At the transition-state theory on optB88-vdW//r²SCAN+rVV10 (no better than guessing on published processes) level, the initial uptake of bis(ethylbenzene)molybdenum after the inhibitor bis(dimethylamino)dimethylsilane (100 Pa; a full layer wherever it stays) on uncovered TiN(100) compared with amorphous SiO$_{2}$ having an OH density of 4.1 nm⁻² (precursor pressure at the surface 10 Pa) (remark: r2SCAN+rVV10 missed its lab check on sticking probabilities; first steps on ideal surfaces, not a film's selectivity; one patch of a glass that a learned potential made; the slab has a lower form; this approach missed its lab check on selectivity; uptake on SiO2 is rough; uptake on TiN(100) is rough) shows a log10 of the uptake rate on TiN(100) over that on SiO2 (150 °C) of 5.3, a log10 of the uptake rate on TiN(100) over that on SiO2 (250 °C) of 3.7 and a log10 of the uptake rate on TiN(100) over that on SiO2 (350 °C) of 11.2.